Calculated properties

crystal, symmetry, functional, remark, result
C16H28CuN2O10S4, P-1, r²SCAN+rVV10 shifted to the HSE06 gap, -, computed optical absorption onset relative to E_g 1.69 eV; direct absorption onset at α = 10 μm⁻¹ 3.50 eV; direct optical absorption coefficient α at λ = 589 nm 0.038 per μm; limiting efficiency of a 0.5-micrometre-thick solar cell based on the direct absorption spectrum 3.1 %
V3SeI7, P1, r²SCAN+U+rVV10 shifted to the HSE06 gap, -, computed optical absorption onset relative to E_g 0.11 eV; direct absorption onset at α = 10 μm⁻¹ 1.63 eV; direct optical absorption coefficient α at λ = 589 nm 12 per μm; limiting efficiency of a 0.5-micrometre-thick solar cell based on the direct absorption spectrum 29.6 %
Bi4CdSe7, P-3m1, r²SCAN+rVV10 shifted to the HSE06 gap, -, computed optical absorption onset relative to E_g 0.46 eV; direct absorption onset at α = 10 μm⁻¹ 2.02 eV; direct optical absorption coefficient α at λ = 589 nm 15 per μm; limiting efficiency of a 0.5-micrometre-thick solar cell based on the direct absorption spectrum 20.8 %
Ca4As3, Pbam, r²SCAN+rVV10 shifted to the HSE06 gap, -, computed optical absorption onset relative to E_g 0.94 eV; direct absorption onset at α = 10 μm⁻¹ 2.51 eV; direct optical absorption coefficient α at λ = 589 nm 1.2 per μm; limiting efficiency of a 0.5-micrometre-thick solar cell based on the direct absorption spectrum 15.3 %
K4BiH, Cmcm, r²SCAN+rVV10 shifted to the HSE06 gap, -, computed optical absorption onset relative to E_g 0.18 eV; direct absorption onset at α = 10 μm⁻¹ 1.73 eV; direct optical absorption coefficient α at λ = 589 nm 33 per μm; limiting efficiency of a 0.5-micrometre-thick solar cell based on the direct absorption spectrum 27.6 %
Cs4AgI2Cl, P2/m, r²SCAN+rVV10 shifted to the HSE06 gap, -, computed optical absorption onset relative to E_g 0.03 eV; direct absorption onset at α = 10 μm⁻¹ 2.82 eV; direct optical absorption coefficient α at λ = 589 nm 0.00 per μm; limiting efficiency of a 0.5-micrometre-thick solar cell based on the direct absorption spectrum 9.2 %
Tl2SnIBrCl2, I4mm, r²SCAN+rVV10 shifted to the HSE06 gap, -, computed optical absorption onset relative to E_g 0.00 eV; direct absorption onset at α = 10 μm⁻¹ 2.80 eV; direct optical absorption coefficient α at λ = 589 nm 7.6 per μm; limiting efficiency of a 0.5-micrometre-thick solar cell based on the direct absorption spectrum 26.3 %
KLiZrSe3, P2_1/m, r²SCAN+rVV10 shifted to the HSE06 gap, -, computed optical absorption onset relative to E_g 0.23 eV; direct absorption onset at α = 10 μm⁻¹ 2.20 eV
ScPaI6, C2/m, r²SCAN+rVV10 shifted to the HSE06 gap, -, computed optical absorption onset relative to E_g 0.12 eV; direct absorption onset at α = 10 μm⁻¹ 1.09 eV; direct optical absorption coefficient α at λ = 589 nm 1.9 per μm; limiting efficiency of a 0.5-micrometre-thick solar cell based on the direct absorption spectrum 26.3 %
Cs2Cu2HfS4, C2/m, r²SCAN shifted to the HSE06 gap, -, computed optical absorption onset relative to E_g 0.84 eV; direct absorption onset at α = 10 μm⁻¹ 2.80 eV; direct optical absorption coefficient α at λ = 589 nm 3.0 per μm; limiting efficiency of a 0.5-micrometre-thick solar cell based on the direct absorption spectrum 16.9 %
Ag5GeO4, P2_1/c, r²SCAN shifted to the HSE06 gap, -, computed optical absorption onset relative to E_g 0.32 eV; direct absorption onset at α = 10 μm⁻¹ 2.32 eV; direct optical absorption coefficient α at λ = 589 nm 1.5 per μm; limiting efficiency of a 0.5-micrometre-thick solar cell based on the direct absorption spectrum 18.9 %
Sr3Sm2PuN6, C2/m, r²SCAN shifted to the HSE06 gap, 4f levels left out, computed optical absorption onset relative to E_g 0.32 eV; direct absorption onset at α = 10 μm⁻¹ 1.77 eV; direct optical absorption coefficient α at λ = 589 nm 5.5 per μm; limiting efficiency of a 0.5-micrometre-thick solar cell based on the direct absorption spectrum 22.4 %
TlRuF5, C2/c, r²SCAN shifted to the HSE06 gap, -, computed optical absorption onset relative to E_g 0.04 eV; direct absorption onset at α = 10 μm⁻¹ 3.42 eV; direct optical absorption coefficient α at λ = 589 nm 0.00 per μm; limiting efficiency of a 0.5-micrometre-thick solar cell based on the direct absorption spectrum 9.8 %
Rb2TeSe2, Imm2, r²SCAN+rVV10 shifted to the HSE06 gap, -, computed optical absorption onset relative to E_g 1.02 eV; direct absorption onset at α = 10 μm⁻¹ 2.59 eV; direct optical absorption coefficient α at λ = 589 nm 0.050 per μm; limiting efficiency of a 0.5-micrometre-thick solar cell based on the direct absorption spectrum 9.4 %
Cu2C3N3H3I2, Cmc2_1, r²SCAN shifted to the HSE06 gap, -, computed optical absorption onset relative to E_g 0.08 eV; direct absorption onset at α = 10 μm⁻¹ 2.60 eV; direct optical absorption coefficient α at λ = 589 nm 0.00 per μm; limiting efficiency of a 0.5-micrometre-thick solar cell based on the direct absorption spectrum 16.7 %
WTeSe, P-6m2, r²SCAN shifted to the HSE06 gap+SOC, -, computed optical absorption onset relative to E_g 0.67 eV; direct absorption onset at α = 10 μm⁻¹ 1.69 eV; direct optical absorption coefficient α at λ = 589 nm 20 per μm; limiting efficiency of a 0.5-micrometre-thick solar cell based on the direct absorption spectrum 12.8 %
Rb2SbBrCl6, P-1, r²SCAN+rVV10 shifted to the HSE06 gap, -, computed optical absorption onset relative to E_g 0.19 eV; direct absorption onset at α = 10 μm⁻¹ 1.76 eV; limiting efficiency of a 0.5-micrometre-thick solar cell based on the direct absorption spectrum 21.9 %
Rb3Ba2USe6, C2/m, r²SCAN+rVV10 shifted to the HSE06 gap, -, computed optical absorption onset relative to E_g 0.22 eV; direct absorption onset at α = 10 μm⁻¹ 2.88 eV; direct optical absorption coefficient α at λ = 589 nm 0.00 per μm; limiting efficiency of a 0.5-micrometre-thick solar cell based on the direct absorption spectrum 12.8 %
Fe5Sn(PO4)6, R3, r²SCAN+U shifted to the HSE06 gap, -, computed optical absorption onset relative to E_g 0.01 eV; direct absorption onset at α = 10 μm⁻¹ 3.18 eV; direct optical absorption coefficient α at λ = 589 nm 0.00 per μm; limiting efficiency of a 0.5-micrometre-thick solar cell based on the direct absorption spectrum 8.4 %
1T-SnS2, -, r²SCAN+rVV10 shifted to the HSE06 gap, -, computed optical absorption onset relative to E_g 0.45 eV; direct absorption onset at α = 10 μm⁻¹ 3.05 eV; direct optical absorption coefficient α at λ = 589 nm 0.00 per μm; limiting efficiency of a 0.5-micrometre-thick solar cell based on the direct absorption spectrum 6.2 %
RbHgPd2F8, P-1, r²SCAN shifted to the HSE06 gap, -, computed optical absorption onset relative to E_g 0.07 eV; direct absorption onset at α = 10 μm⁻¹ 0.68 eV; direct optical absorption coefficient α at λ = 589 nm 0.00 per μm; limiting efficiency of a 0.5-micrometre-thick solar cell based on the direct absorption spectrum 11.0 %
CuAlW2O8, P2/c, r²SCAN shifted to the HSE06 gap, -, computed optical absorption onset relative to E_g 0.30 eV; direct absorption onset at α = 10 μm⁻¹ 2.07 eV; direct optical absorption coefficient α at λ = 589 nm 14 per μm; limiting efficiency of a 0.5-micrometre-thick solar cell based on the direct absorption spectrum 19.3 %
K2Cu2NpSe4, C2/m, r²SCAN+rVV10 shifted to the HSE06 gap, -, computed optical absorption onset relative to E_g 0.29 eV; direct absorption onset at α = 10 μm⁻¹ 1.98 eV; direct optical absorption coefficient α at λ = 589 nm 8.6 per μm; limiting efficiency of a 0.5-micrometre-thick solar cell based on the direct absorption spectrum 23.2 %
EuHgSnS4, Ama2, r²SCAN+rVV10 shifted to the HSE06 gap, -, computed optical absorption onset relative to E_g 0.06 eV; direct absorption onset at α = 10 μm⁻¹ 1.76 eV; direct optical absorption coefficient α at λ = 589 nm 16 per μm; limiting efficiency of a 0.5-micrometre-thick solar cell based on the direct absorption spectrum 28.7 %
TlBeMnS3, Cmcm, r²SCAN shifted to the HSE06 gap, -, computed optical absorption onset relative to E_g 0.56 eV; direct absorption onset at α = 10 μm⁻¹ 2.03 eV; direct optical absorption coefficient α at λ = 589 nm 11 per μm; limiting efficiency of a 0.5-micrometre-thick solar cell based on the direct absorption spectrum 14.7 %
Hg4OF6, P6_3mc, r²SCAN shifted to the HSE06 gap, -, computed optical absorption onset relative to E_g 0.02 eV; direct absorption onset at α = 10 μm⁻¹ 3.65 eV; direct optical absorption coefficient α at λ = 589 nm 3.0 per μm; limiting efficiency of a 0.5-micrometre-thick solar cell based on the direct absorption spectrum 25.5 %
Sn15Os3O14, Cm, r²SCAN shifted to the HSE06 gap, -, computed optical absorption onset relative to E_g 0.26 eV; direct absorption onset at α = 10 μm⁻¹ 3.06 eV; direct optical absorption coefficient α at λ = 589 nm 0.00 per μm; limiting efficiency of a 0.5-micrometre-thick solar cell based on the direct absorption spectrum 8.5 %
La3MnO6, Cmc2_1, r²SCAN+U shifted to the HSE06 gap, -, computed optical absorption onset relative to E_g 0.03 eV; direct absorption onset at α = 10 μm⁻¹ 4.42 eV; direct optical absorption coefficient α at λ = 589 nm 0.00 per μm; limiting efficiency of a 0.5-micrometre-thick solar cell based on the direct absorption spectrum 15.3 %
MgSc2Se4, I-42d, r²SCAN shifted to the HSE06 gap, -, computed optical absorption onset relative to E_g 0.26 eV; direct absorption onset at α = 10 μm⁻¹ 2.81 eV; direct optical absorption coefficient α at λ = 589 nm 0.79 per μm; limiting efficiency of a 0.5-micrometre-thick solar cell based on the direct absorption spectrum 17.3 %
Sr4(CN2)N2, Pnma, r²SCAN shifted to the HSE06 gap, -, computed optical absorption onset relative to E_g 0.39 eV; direct absorption onset at α = 10 μm⁻¹ 3.10 eV; direct optical absorption coefficient α at λ = 589 nm 0.00 per μm; limiting efficiency of a 0.5-micrometre-thick solar cell based on the direct absorption spectrum 10.6 %
AgAlSnS4, Imma, r²SCAN shifted to the HSE06 gap, -, computed optical absorption onset relative to E_g 0.09 eV; direct absorption onset at α = 10 μm⁻¹ 3.57 eV; direct optical absorption coefficient α at λ = 589 nm 3.8 per μm; limiting efficiency of a 0.5-micrometre-thick solar cell based on the direct absorption spectrum 28.9 %
CuPt-ordered GaAs0.5P0.5, R3m, r²SCAN shifted to the HSE06 gap, -, computed optical absorption onset relative to E_g 0.23 eV; direct absorption onset at α = 10 μm⁻¹ 3.02 eV; direct optical absorption coefficient α at λ = 589 nm 1.2 per μm; limiting efficiency of a 0.5-micrometre-thick solar cell based on the direct absorption spectrum 19.8 %